Si substituting for Nb in amorphous NbN, site-averaged
functional: r2SCAN meta-GGA
remark: not checked against measurements; a learned potential made the glass; only 2 sites gave a value; sites were chosen for an easy hop of the host's atom
binding energy to a neighbouring Nb vacancy (positive if they attract): 0.24 eV
activation energy of the vacancy hop relative to Nb's own (barrier difference less binding): -0.22 eV

B substituting for Nb in amorphous NbN, site-averaged
functional: r2SCAN meta-GGA
remark: not checked against measurements; a learned potential made the glass; some hops differ from the host atom's; only 2 sites gave a value; sites were chosen for an easy hop of the host's atom
binding energy to a neighbouring Nb vacancy (positive if they attract): 0.05 eV
activation energy of the vacancy hop relative to Nb's own (barrier difference less binding): -0.86 eV